r2SCAN molecular dynamics gives one impact of a neutral 50 eV Ar atom on Cl-exchanged α-quartz SiO₂(0001) (9.7 geminal silanols per nm², 9.7 OH→Cl exchanges per nm²) (incident along the normal, on a line that passes 1.93 Å from Cl 0.7 Å above the top and 0.54 Å from O 1.4 Å below the top, slab at 0 K, depths below the host's highest atom, negative above it) (remark: one trajectory, not a mean) a distance from the projectile to the nearest atom at 0.8 fs of 3.67 Å, a distance from the projectile to the nearest atom at 5 fs of 3.14 Å, a distance from the projectile to the nearest atom at 9.2 fs of 2.66 Å, a distance from the projectile to the nearest atom at 13.4 fs of 2.28 Å, a distance from the projectile to the nearest atom at 17.6 fs of 2.09 Å and a distance from the projectile to the nearest atom at 22 fs of 2.11 Å.